Computed values

Task: estimate the DFT (r2SCAN) result for La2Ni3Rh (R-3m).
Answer: unscreened plasma energy of free electrons 3.52 eV, least unscreened plasma energy over polarisations 3.40 eV, lowest plasmon 10.87 eV, sunlight absorbed by an opaque piece 41 %, daylight through a 10 nm film 21 % and width of hyperbolic range 0.00 eV

Q: What does r2SCAN+rVV10 give for AgTe5 (Cm)?
A: The volume is 34.2 Å³ per atom.

Q: What does DFT (r2SCAN) give for SrPdCuSbAs (P4/nmm)?
A: The quadrupole coupling size (Cu) is 2.92 MHz, the highest NQR line (Cu) is 1.46 MHz, the field gradient Vzz (As) is -12.1 ×10²¹ V/m², the field gradient's asymmetry (As) is 0.00, the quadrupole coupling size (As) is 91.2 MHz and the highest NQR line (As) is 45.6 MHz.

Task: estimate the DFT (r2SCAN) result for Co25Ni4 (I-43m).
Answer: bulk modulus 213 GPa

Task: estimate the r2SCAN+rVV10 result for RbMnSe2 (I-4m2).
Answer: log moment slope with log volume 0.33 and hydrostatic bulk modulus 32.7 GPa

Task: estimate the DFT (r2SCAN) result for Pd4PtIn5 (P4/mmm).
Answer: bulk modulus 139 GPa

Q: What does hybrid DFT (HSE06) give for SrUMoO6 (C2/c)?
A: The sizes of the largest moments within atomic spheres (Mo) is 0.97 μB and the sizes of the largest moments within atomic spheres (U) is 0.11 μB.

Task: estimate the DFT (r2SCAN) result for Sc2GeTe (R3m).
Answer: interband ε2 (3 eV) 12 and interband ε2 (5 eV) 8.3

Q: What does r2SCAN+rVV10 give for C11H16ClNO2 (P-1)?
A: The calculated least direct gap slope with log volume is -1.54 eV and the hydrostatic bulk modulus is 14.8 GPa.

Task: estimate the r2SCAN+rVV10 result for Na4EuSi2Se6 (C2).
Answer: electrons per atom (filled shells, Eu 5d) 1.3, electrons per atom (filled shells, Eu 4f) 7.0, band centre from the valence band top (filled shells, Eu 4f) -0.05 eV, electrons per atom (filled shells, Si 3p) 2.4, electrons per atom (filled shells, Se 4p) 4.8 and band centre from the valence band top (filled shells, Se 4p) -3.85 eV

Q: What does r2SCAN+rVV10 give for C10H8MnO6 (C2/c)?
A: The electrons per atom (filled shells, Mn 3d) is 5.2, the band centre from the valence band top (filled shells, Mn 3d) is -1.58 eV, the electrons per atom (filled shells, H 1s) is 0.6, the band centre from the valence band top (filled shells, H 1s) is -6.18 eV, the electrons per atom (filled shells, C 2p) is 2.4 and the band centre from the valence band top (filled shells, C 2p) is -6.08 eV.

Task: estimate the DFT (r2SCAN) result for LaMg4Zn2 (Cmmm) (remark: metallic, and in good metals electrons carry most of the heat).
Answer: bulk over shear modulus 2.67, longitudinal sound speed 4.35 km/s, transverse sound speed 2.18 km/s, mean sound speed 2.44 km/s, Debye temperature 257 K and minimum lattice thermal conductivity 0.60 W/(m K)

Task: estimate the DFT (r2SCAN) result for RaCa6O(PO4)4 (R-3m).
Answer: calculated least direct gap 4.98 eV and calculated band gap with spin-orbit coupling 4.98 eV

Q: What does r2SCAN+U give for Ba2CuMn2F14 (C2/c)?
A: The electron density of states mass is 5.6 m_e, the effective density of conduction states at 300 K is 3.3e+20 per cm³, the distance to the next conduction band of its spin is 0.00 eV, the distance to the conduction bottom of the other spin is 1.05 eV, the hole density of states mass is 20 m_e and the effective density of valence states at 300 K is 2.2e+21 per cm³.

Q: What does DFT (r2SCAN) give for CuIn2S4 (Fd-3m)?
A: The states at the Fermi level is 0.63 per eV per atom.

Task: estimate the DFT (r2SCAN) result for YZrB4 (Immm).
Answer: shear modulus 200 GPa, Young's modulus 451 GPa, Poisson ratio 0.13, density 5.54 g/cm³, hydrostatic bulk modulus 203 GPa and universal anisotropy index 0.08